Simulation summary

Compound & System & Theory & Minimum Ar–F interatomic distance in charge state 0 [angstrom] & Minimum Ar–F interatomic distance in charge state -2 [angstrom] & Minimum Ar–F interatomic distance in charge state -4 [angstrom] \\
\hline
orthorhombic YF3 & Ar_i & r2SCAN meta-GGA & 2.62 & 2.60 & 2.63 \\